MACE-MPA-0 (machine-learned potential) gives In3Ga2 [C2/m] (remark: doubtful) a softest optical mode frequency at q = 0 (negative if unstable) of 28.78 1/cm.

Measurements on O2Ti (phase not stated) find a refractive index of 2.584 (single crystal). Measurements on O2Ti (rutile, P42/mnm) find an electronic permittivity of 7.37 (weighted mean over directions). DFT (PBEsol) gives OII-O₂Ti a softest optical mode frequency at q = 0 (negative if unstable) of 128.5 1/cm, an orientationally averaged electronic relative permittivity εr,∞ of 9.545 and a n∞ (orientational average) of 3.090.

PET-MAD-S 1.6 (machine-learned potential) predicts that BClLi₄N₂ [P4/mmm] has a softest optical mode frequency at q = 0 (negative if unstable) of 167.4 1/cm.

DFT (PBE) predicts that SnSi2C3 [P3m1] (-3% biaxial strain in the (0001) plane) has a softest optical mode frequency at q = 0 (negative if unstable) of 113.9 1/cm.

r2SCAN meta-GGA gives PbSSeSn [R3m] a softest optical mode frequency at q = 0 (negative if unstable) of -37.61 1/cm.

MACE-MPA-0 (machine-learned potential) gives YInN2 [P3m1] a softest optical mode frequency at q = 0 (negative if unstable) of 54.83 1/cm.

MACE-MPA-0 (machine-learned potential) gives GaAlPSb [P3m1] (+1.12% shear strain between [1-100] and [0001]) a softest optical mode frequency at q = 0 (negative if unstable) of 65.47 1/cm.

DFT (PBE) gives CdGeNSb [P3m1] a softest optical mode frequency at q = 0 (negative if unstable) of 57.15 1/cm.